Calculated properties

Task: estimate the G0W0@ωB97X-D3(BJ)//ωB97X-D3(BJ) result for gaseous TiCl3(dmae) (name: trichloro(2-dimethylaminoethoxo)titanium) (remark: not checked against measurements).
Answer: binding energy of occupied level 1, counted from the highest, with levels of like energy grouped 10.4 eV, binding energy of occupied level 2, counted from the highest, with levels of like energy grouped 10.5 eV, binding energy of occupied level 3, counted from the highest, with levels of like energy grouped 10.7 eV, binding energy of occupied level 4, counted from the highest, with levels of like energy grouped 11.0 eV, binding energy of occupied level 5, counted from the highest, with levels of like energy grouped 11.6 eV and binding energy of occupied level 6, counted from the highest, with levels of like energy grouped 11.9 eV

Q: What does G0W0@ωB97X-D3(BJ)//ωB97X-D3(BJ) give for gaseous Ru(allyl)I (name: (allyl)iodoruthenium) (remark: not checked against measurements)?
A: The binding energy of occupied level 1, counted from the highest, with levels of like energy grouped is 8.0 eV, the binding energy of occupied level 2, counted from the highest, with levels of like energy grouped is 8.4 eV, the binding energy of occupied level 3, counted from the highest, with levels of like energy grouped is 8.7 eV, the binding energy of occupied level 4, counted from the highest, with levels of like energy grouped is 8.8 eV, the binding energy of occupied level 5, counted from the highest, with levels of like energy grouped is 8.8 eV and the binding energy of occupied level 6, counted from the highest, with levels of like energy grouped is 8.9 eV.

Q: What does G0W0@ωB97X-D3(BJ)//ωB97X-D3(BJ) give for gaseous 4-NCC6H4NH2 (name: 4-aminobenzonitrile)?
A: The binding energy of occupied level 1, counted from the highest, with levels of like energy grouped is 8.5 eV, the binding energy of occupied level 2, counted from the highest, with levels of like energy grouped is 9.8 eV, the binding energy of occupied level 3, counted from the highest, with levels of like energy grouped is 11.4 eV, the binding energy of occupied level 4, counted from the highest, with levels of like energy grouped is 12.0 eV, the binding energy of occupied level 5, counted from the highest, with levels of like energy grouped is 12.7 eV and the binding energy of occupied level 6, counted from the highest, with levels of like energy grouped is 13.0 eV.

Task: estimate the G0W0@ωB97X-D3(BJ)//ωB97X-D3(BJ) result for gaseous SiPh(OMe)3 (name: trimethoxy(phenyl)silane).
Answer: binding energy of occupied level 1, counted from the highest, with levels of like energy grouped 9.2 eV, binding energy of occupied level 2, counted from the highest, with levels of like energy grouped 10.5 eV, binding energy of occupied level 3, counted from the highest, with levels of like energy grouped 10.9 eV, binding energy of occupied level 4, counted from the highest, with levels of like energy grouped 11.4 eV, binding energy of occupied level 5, counted from the highest, with levels of like energy grouped 11.7 eV and binding energy of occupied level 6, counted from the highest, with levels of like energy grouped 12.1 eV